Calculated properties

At the DFT-r2SCAN level, Ga_Si at the 90° Shockley partial in elemental silicon (Fd-3m, cubic) (Burgers vector 1/6⟨112⟩, line along ⟨110⟩, glide plane (111), core structure: glide set, with the double-period reconstruction, one defect per 15.4 Å of line) (remark: this method missed its lab check) shows a binding energy to the dislocation (positive if they attract, Fermi level 0.07 eV above the valence band) of 0.37 eV and a binding energy to the dislocation (positive if they attract, Fermi level 0.59 eV above the valence band) of 0.37 eV.